Calculated properties

| crystal | symmetry | system | functional | remark | result |
|---|---|---|---|---|---|
| F-substituted O site in an a-ZrO2 stack with TiN(001) electrodes on both sides and 5.2 more O per square nanometre | - | 1.9 angstrom from the electrode's outer atomic plane at interface no. 1, bonding partners 1 Ti and 2 Zr, 8.6×10¹³ per square centimetre | HSE | one site in one model | ΔN_Bader of the electrode due to the defect (positive for electrons gained) 0.36; Bader partial charge of F -0.81 e |
| monoclinic hafnium dioxide | #14 | Ti replacing Hf (Ti_Hf), spin-polarized, total moment 1 μB at charge state -1 and 2 μB at charge state -2 | HSE | such energies were too low in their lab check | vertical photoionisation energy for electron release from charge state -2 1.32 eV |
| amorphous SiO2 with 4.1 OH/nm² | - | reaction O-H* + Ru(tmm)(CO)3 → O-Ru(CO)3(tmm·H)* (Ru(tmm)(CO)3 = tricarbonyl(trimethylenemethane)ruthenium) at a full inhibitor layer of butyl(dimethylamino)dimethylsilane (bound by SiMe2(nBu)(NMe2) + H* → SiC6H15* + C2H7N; 2.1 per nm²), less one molecule per cell,, supercell area 1.45 nm², p_gas = 10 Pa | transition-state theory on ωB97M-V//r2SCAN+rVV10 | not checked against measurements; from a constrained structure, not a true saddle; one patch of a glass that a learned potential made; the slab has a lower form; with estimated vibrations | Arrhenius E_a of the reaction from the adsorbed state at 250 °C 1.37 eV; decadic logarithm of the rate coefficient in s⁻¹ for reaction out of the adsorbed state at 250 °C -1.3; log k_b (base 10, backward reaction, s⁻¹) at 250 °C -0.8; log10 of the one-way (forward) rate per site in s⁻¹ at 250 °C, with no reverse reaction -8.6 |
| zincite (zinc(II) oxide) | - | defect pair of Li replacing Zn and Ga replacing Zn (Li_Zn–Ga_Zn), charge 0, atom: Li with 4 O at 1.95 to 2.06 Å, part of the defect | HSE06 ΔSCF on r2SCAN geometries | such values missed their lab check, which had only other elements | Li 1s core-level shift with respect to Li_Zn in the -1 charge state 0.55 eV |
| niobium(IV) carbide (NbC) | #225 | W replacing Nb (W_Nb) | optB86b-vdW on r2SCAN geometries | not checked against measurements | W impurity formation energy, referenced to bulk W and bulk Nb 1.58 eV |
| Cl + La system (two neutral atoms in free space) | - | pair energy minus the sum of the isolated-atom energies, lowest state found | scalar-relativistic Hartree-Fock | not checked against measurements | interaction energy ΔE_int at 1.2 Å 83.15 eV; interaction energy ΔE_int at 1.3 Å 56.77 eV; interaction energy ΔE_int at 1.4 Å 38.29 eV; interaction energy ΔE_int at 1.5 Å 25.45 eV; interaction energy ΔE_int at 1.6 Å 16.52 eV; interaction energy ΔE_int at 1.8 Å 5.522 eV |
| wurtzite GaN co-doped with Sr (16.7% of cation sites) and Ge (16.7% of cation sites) | - | zero pressure, one Ga32Sr8Ge8N48 SQS, single-domain state | LDA | the same calculation in r2SCAN+rVV10 missed its lab check; linear only in small strains | piezoelectric charge constant d31 -1.9 pm/V; piezoelectric charge constant d15 -5.0 pm/V |
| non-polar orthorhombic (Pbcn) HfO2 with Ti on 6.25% of the cation sites | - | clamped to the polar phase's (001) plane at -2% biaxial strain, in its own lowest orientation, one quasi-random Hf30Ti2O64 cell | GGA-PBEsol | not checked against measurements | shortest pseudocubic lattice parameter 4.899 Å; median of the three pseudocubic lattice parameters 5.114 Å; long-axis lattice parameter of the pseudocubic cell 5.711 Å |